DFT results

Task: estimate the r2SCAN result for a (11-20)-oriented surface of Mg2YPd4Al (space group R-3m, rhombohedral) (film thickness 6.8 Å).
Answer: computed energy gap 0.00 eV

Q: What does SCAN+rVV10 give for a (101)-oriented surface of Ti4Ru5Si (space group P4/mmm, tetragonal) (film thickness 11.9 Å)?
A: The average DOS within approximately ±0.2 eV of the Fermi level is 0.361 states/eV per atom.

Task: estimate the HSE06 result for a Zn atom occupying a Cd lattice site in KCdCl3 (space group Imma, orthorhombic) (1 of 6 replaced).
Answer: substitution energy E_sub 0.03 eV

Task: estimate the r²SCAN+D3(BJ)-ATM result for a neutral vacant Au site in Au3Ag7Al (space group P3, trigonal) (33-atom supercell, referenced to the pure elements).
Answer: defect formation enthalpy ΔHf 1.09 eV

Task: estimate the PBEsol result for Cl substituting for Te in Cu2CdSiS2Te2 (space group C2) (1 in 8) (remark: doubtful).
Answer: substitution energy E_sub 0.31 eV

Task: estimate the PET-OMat-S (machine-learned potential) result for Al4Ti3C6 (space group R-3m, rhombohedral).
Answer: bulk elastic modulus 191 GPa

Task: estimate the LDA result for Nb2Au (space group Fmmm, orthorhombic).
Answer: average DOS within approximately ±0.4 eV of the Fermi level 0.677 states/eV per atom

Task: estimate the PBEsol result for a C atom occupying a N lattice site (site 2 of 6) in Ga2AlN3 (space group P3m1, trigonal) (C doping level: 16.7%) (remark: doubtful).
Answer: net spin magnetisation per cell 0.210 Bohr magnetons and maximum local spin moment 0.094 Bohr magnetons

Q: What does r2SCAN give for a Hf atom occupying a Nb lattice site (site 2 of 2) in triclinic BiNbO4 (1 of 4 replaced)?
A: The lattice constant a is 5.507 Å, the b is 7.709 Å, the cell length c is 7.808 Å, the average of the 6 shortest interatomic distances from the doping site is 2.092 Å and the volume change per atom is -1.434 %.

Q: What does PBEsol give for BaPdO3 (space group P63mc, hexagonal)?
A: The bulk elastic modulus is 69 GPa.

Q: What does MACE-MPA-0 (machine-learned potential) give for a Ni atom occupying an Al lattice site in Heusler TaCo2Al (1 of 8 replaced)?
A: The substitution energy E_sub is 1.08 eV.

Task: estimate the HSE06 result for the (001) surface of Au5Ag6Sn (space group Immm) (12.3 Å film).
Answer: work function Φ 4.36 eV

Task: estimate the r2SCAN result for a neutral Mg-on-Ni antisite in MgRh2Ni (space group I-4m2) (32-atom cell).
Answer: mean radial displacement of the defect's first coordination shell (positive outward) 0.048 Å and maximum displacement of a host atom from its unrelaxed position 0.074 Å

Task: estimate the PBEsol result for a 2D slab of RaGa2Br6.
Answer: electron affinity 3.44 eV

Task: estimate the r2SCAN result for a neutral vacant Nb site (site 2 of 2) in TaNb4VN6 (space group R3, rhombohedral) (periodic cell with 48 atoms).
Answer: average DOS within approximately ±0.4 eV of the Fermi level 0.275 states/eV per atom

Task: estimate the MACE-MPA-0 (machine-learned potential) result for Hf4Ir3Cu (space group I4/mmm, tetragonal).
Answer: formation energy from the elements -0.76 eV per atom

Task: estimate the HISS+SOC result for the (010) surface of In2Au2Sn (space group P21/m) (9.4 Å film) (remark: doubtful: it includes the strain energy of another functional's geometry).
Answer: E_surf 0.76 J m⁻²

Task: estimate the r2SCAN result for the (110) surface of Ag6ZnSn2 (space group Immm) (5.7 Å film) (remark: doubtful).
Answer: average DOS within approximately ±0.2 eV of the Fermi level 0.369 states/eV per atom

Q: What does optB88-vdW give for a neutral vacant S site (site 3 of 6) in HfSn4S6Se4 (space group P3m1, trigonal) (45-atom supercell, referenced to the pure elements) (remark: doubtful: it includes the strain energy of another functional's geometry)?
A: The defect formation enthalpy ΔHf is 1.39 eV.

Q: What does HSE06 give for a Ca atom occupying a Sr lattice site in orthorhombic SrCuO2 (1 of 8 replaced) (remark: doubtful: the cells may differ in a second way, such as a distortion that only some of them made, so their differences needn't come from the stated change)?
A: The average DOS within approximately ±0.4 eV of the Fermi level is 0.101 states/eV per atom.

Q: What does PBEsol give for a (11-20)-oriented surface of Ta2RuCoSi2 (space group R-3m, rhombohedral) (film thickness 3.9 Å)?
A: The work function Φ is 4.11 eV.

Task: estimate the PBEsol result for the (100) surface of ZrAu2Al2 (space group P4/nmm) (8.1 Å film).
Answer: E_surf 1.56 J m⁻²

Q: What does PBEsol give for a (10-10) film of YAgSn (about 8 Å thick, with Zn for the outermost Ag)?
A: The mean distance to the closest neighbouring atom is 2.862 Å, the vertical distance between the top and bottom atoms is 6.744 Å and the distance from a substituent to the closest unsubstituted atom of the slab is 2.740 Å.

Task: estimate the r2SCAN result for a (11-20)-oriented surface of Ta4SnC2As (space group P-6m2, hexagonal) (film thickness 4.9 Å).
Answer: mean distance to the closest neighbouring atom 2.266 Å, separation of the film's two opposite outermost atomic planes 4.224 Å and smallest interatomic separation 2.059 Å